formula, case, method, remark, "reaction energy (to the adsorbed products, before desorption) [eV]"
Ge(111) surface with each topmost Ge atom bonded to one H atom, "etch step (*Ge)GeHCl2 → *GeCl + GeHCl(g) (GeHCl leaving), cell area 1.25 nm²", r2SCAN+rVV10, not checked against measurements, 1.20